Simulation summary

HISS predicts that amorphous In_3Ga_1Zn_1O_x (remark: a learned potential made the glass; larger cells give narrower gaps) has a calculated band gap with tail states of 3.12 eV.
r²SCAN on HSE06 geometries predicts that substitutional C on the O site in β-Ga2O3 (space group C2/m, monoclinic) (charge +1, spin 1/2, on the O site with 3 Ga at a mean 1.87 Å, about Cs symmetry, nucleus: Ga with 5 O at 1.91 to 2.10 Å and 1 C at 2.27 Å, 2.27 Å from the atom with the most spin) (remark: this charge is never the stable one; the isotropic part lacks core polarization; in a test radical the isotropic part was over 25% off the all-electron value) has a gallium-69 contact hyperfine constant of 195 MHz and an axial hyperfine coupling constant b of ⁶⁹Ga (with A∥ = a + 2b) of 28.7 MHz.
r²SCAN + defect scattering theory gives substitutional N (N_Si) in the off-centre configuration in Ta2Si (space group I4/mcm, tetragonal) (remark: not checked against measurements; spin-orbit coupling would change it) an average residual resistivity per at.% over crystal directions, dilute limit of 37.4 μΩ cm per at.%, a Δρ0,a/c in the dilute limit of 42.6 μΩ cm per at.% and a c-axis residual resistivity per atomic percent in the dilute limit of 27.1 μΩ cm per at.%.
r²SCAN+rVV10 predicts that the reaction O-H* + HfCp2Me2 → O-Hf(C5H5)2Me* + CH4 (HfCp2Me2 = bis(cyclopentadienyl)dimethylhafnium) at a full inhibitor layer of trimethoxy(propyl)silane (bound by Si(nPr)(OMe)3 + H* → SiC5H13O2* + CH4O; 2.5 per nm²) on amorphous HfO2 with 6.7 OH per nm² (1.19 nm² cell) (remark: not checked against measurements; from a constrained structure, not a true saddle; one patch of a glass that a learned potential made) has an ETS relative to the separated reactants of 3.03 eV, an ETS − EIS, with the adsorbed state as initial state (IS) of 3.69 eV and a change in transition-state energy due to the inhibitor (inhibited − uninhibited, most favorable site on each) of 3.46 eV.
r²SCAN+rVV10//rev-vdW-DF2 gives the elementary step BHCl* + * → BH* + Cl* on Ru(0001) (remark: not checked against measurements) a reaction energy relative to isolated adsorbed species, without coadsorbate interactions of -0.54 eV.
r²SCAN+rVV10 predicts that one Mo atom on free-standing monolayer 1H-WSe2 with one W vacancy (remark: not checked against measurements; leaving the opening costs more) has a penetration barrier through the sheet from the most stable site of 8.04 eV.
r²SCAN-D4/SMD//B3LYP-D4 predicts that the aqueous oxidation of the Si-Si bond of SiH(SiH3)2-SiH3 (a cluster model of silicon) by H2O2 with F⁻ (3 additional explicit water molecules, 1 M preassociated etchant, stepwise oxidation) (remark: this method missed its lab check; the change with temperature is unreliable) has a log10(k_Eyring/s⁻¹) per bond at 80 °C with 1 mol/L pre-associated etchant of 1.9.
scalar-relativistic CCSD(T) predicts that a neutral Li atom interacting with a neutral In atom in vacuum (lowest state found, referenced to the free atoms) (remark: not checked against measurements) has an interatomic potential energy U(r) at r = 1.4 Å of 7.396 eV, an interatomic potential energy U(r) at r = 1.5 Å of 5.214 eV, an interatomic potential energy U(r) at r = 1.6 Å of 3.653 eV, an interatomic potential energy U(r) at r = 1.8 Å of 1.714 eV, an interatomic potential energy U(r) at r = 2 Å of 0.615 eV and an interatomic potential energy U(r) at r = 2.2 Å of -0.126 eV.
HSE06 predicts that a defect pair of Al on a lattice site and Au on a lattice site in diamond cubic Si (space group Fd-3m, cubic) (charge -1, spin 1/2, about Cs symmetry, nucleus: Si with 4 Si at 2.32 to 2.36 Å, 4.7 Å from the atom with the most spin, mean of 2 alike) has a local spin population from Voronoi analysis of 0.016 electrons, a l = 0 projected spin population in the atom's PAW sphere of 0.002 electrons and a net p-electron spin within the atom's projector augmented-wave sphere of 0.007 electrons.
r²SCAN-D4//ωB97X-D3(BJ) predicts that gaseous AsOCl (name: chlorooxoarsenic) (remark: not checked against measurements) has a vertical ionization energy of 10.84 eV, an adiabatic ionization potential of 10.61 eV, a VEA of 1.45 eV, an adiabatic electron affinity EA_ad of 1.78 eV and a VDE (anion) of 1.94 eV.
ωB97M-V//ωB97X-D3(BJ) gives the gas-phase ion-pair formation e⁻ + RhCp(C2H4)(CO) → Rh(C2H4)(CO)⁺ + Cp⁻ + e⁻ (remark: not checked against measurements; a ground state's spin is unsure) a thermodynamic threshold energy at 0 K of 8.98 eV.
ωB97M-V//ωB97X-D3(BJ) predicts that NO⁺ formation by elimination of neutral Mo(CO) from gas-phase Mo(CO)(NO)⁺ (remark: not checked against measurements; unsure, as CCSD(T) disagrees; spin-contaminated) has an energy change on dissociation at 0 K of 5.01 eV.
r²SCAN + T-matrix and Boltzmann transport predicts that substitutional Ge on the C site in β-SiC (uncharged defects, concentration 1×10^20 cm^-3) (remark: this method missed its lab check; may not be converged in the phonon mesh) has a LTC at 300 K with the defect modelled solely by its mass difference ΔM of 239 W/(m·K) and a lattice thermal conductivity at 300 K with defect scattering from force-constant changes only of 342 W/(m·K).
r2SCAN gives an O atom (bonded to 1 In and 3 Zn; to 1 In and 4 Zn without the defect; 2.94 Å from the defect) at interstitial H (charge +1; as a hydroxyl; nearest metals Zn at 2.5 Å, In at 2.6 Å, Zn at 2.6 Å, Zn at 2.6 Å and Zn at 2.6 Å) in non-crystalline In-Zn oxide of metal composition In:Zn = 1:3 (remark: not checked against measurements; a learned potential made the glass; without the cell's charged background, about 0.2 eV higher per unit of positive charge; with the core hole its sign may differ) an O 1s binding energy shift in the initial-state approximation, relative to the O mean in the pristine film of -0.04 eV and a change in the atom's initial-state O 1s binding energy on introducing the defect of 0.09 eV.
PBEsol gives orthorhombic antipolar HfO2 (space group No. 61, Pbca) containing uncompensated oxygen vacancies on 3.12% of the O sublattice (in-plane lattice fixed to that of the (001)-oriented polar phase under 0% biaxial strain, own lowest-energy orientation, Hf32O62 supercell) (remark: not checked against measurements) a smallest pseudocubic lattice constant of 4.989 Å, an intermediate pseudocubic lattice parameter of 5.014 Å and a pseudocubic long-axis length of 5.227 Å.
r²SCAN with semicore states gives an O atom (bonded to 1 Ga and 2 Zn at 1.81 to 1.99 Å) in non-crystalline Ga-Zn oxide of metal composition Ga:Zn = 1:1 (defect-free, melt-quenched sample 2) (remark: such values missed their lab check; a learned potential made the glass) an oxygen-17 quadrupolar coupling C_Q of 4.82 MHz.